We ran HSE06 hybrid DFT on a Ge–C defect pair (Ge<sub>Zr</sub>–C<sub>O</sub>) in monoclinic zirconium dioxide (charge -1, spin 1/2, on the O site with 4 Zr at a mean 2.21 Å, about C1 symmetry, nucleus: Zr with 6 O at 2.02 to 2.34 Å and 1 C at 2.32 Å, 2.32 Å from the atom with the most spin) (remark: this charge is never the stable one; the isotropic part is numerically unsure by about 3 MHz; the isotropic part lacks core polarization) and found that its isotropic component of the ⁹¹Zr hyperfine tensor is -13.9 MHz.
We ran HSE06 hybrid DFT on La on Hf's site next to W on Hf's site in HfZrO4 [Pc] (polar orthorhombic phase, Hf and Zr in alternate (001) planes, charge -2, spin 3/2, about C1 symmetry, nucleus: Zr with 7 O at 2.05 to 2.31 Å, 3.46 Å from the atom with the most spin) (remark: hardly checked against measurements for such a metal; the isotropic part is numerically unsure by about 3 MHz; the isotropic part lacks core polarization) and found that its isotropic component of the ⁹¹Zr hyperfine tensor is -5.88 MHz.